Calculated properties

SiO2/Si(110) stack, O vacancy (charge 0; 0.9 Å into the amorphous SiO2 from the interface; nearest its centre are Si at 1.4 Å, Si at 1.4 Å and O at 2.4 Å) in a stack
functional: PBEsol on HSE06 geometries
remark: atoms' shifts narrowly missed their lab check; one small model of the interface
initial-state Si 2p binding energy shift due to the defect, for a single atom 4.0 Å from the defect centre: 0.05 eV
defect-induced Si 2p core-level binding energy shift (initial-state approximation, mean of 2 atoms at 4.1 Å from the defect centre): 0.07 eV

HfO2/SiO2 on strained Si0.75Ge0.25(001) with the in-plane lattice constant of Si, Si dangling bond (backed by one Ge, one O and one Si) with added S (charge +1; at the Si0.75Ge0.25/SiO2 interface at the channel's upper face; nearest its centre are S at 1.0 Å, Si at 1.0 Å and O at 2.3 Å) in a stack
functional: PBEsol on HSE06 geometries
remark: atoms' shifts narrowly missed their lab check; one small model of the interface; the alloy is an ordered stand-in; the defect has rebonded away from its first site
initial-state Si 2p binding energy shift due to the defect, for a single atom 1.0 Å from the defect centre: 1.72 eV
initial-state O 1s BE shift due to the defect for the atom with the lower of 2 distinct values 2.3 Å from its center: 0.62 eV
initial-state O 1s BE shift due to the defect for the atom with the higher of 2 distinct values 2.3 Å from its center: 2.33 eV
initial-state Ge 2p binding energy shift due to the defect, for a single atom 2.6 Å from the defect centre: 0.73 eV
initial-state Si 2p binding energy shift due to the defect, for a single atom 2.8 Å from the defect centre: 0.42 eV
initial-state O 1s binding energy shift due to the defect, for a single atom 3.0 Å from the defect centre: 0.51 eV